Computed values

Task: estimate the r2SCAN result for tetragonal PbWO₄ (face: (0 0 1)).
Answer: Wulff-shape surface energy Σγ_hkl A_hkl/ΣA_hkl 0.34 J/m2, relative area of the most exposed facet family in the Wulff construction 47 %, Wulff shape flatness 1, elongation of the Wulff polyhedron 1.02, degree of sphericity of the equilibrium crystal habit 0.92 and energy of formation of a 5 nm nanocrystal -2.043 eV atom⁻¹

Q: What does G0W0 with spin-orbit coupling give for GeSi2S6 (space group C2/c)?
A: The computed energy gap is 3.34 eV.

Task: estimate the r2SCAN+rVV10 result for Cu₂Sn (space group No. 129).
Answer: bulk elastic modulus 111 GPa

Q: What does r2SCAN+rVV10 give for Al₂IrO₆ (space group No. 136)?
A: The mass density is 6.71 g/cm³, the E_compound − E_competing phases is 40 meV atom⁻¹, the atomization energy per atom is 5.76 eV atom⁻¹ and the D(EF) is 0.13 per eV per atom.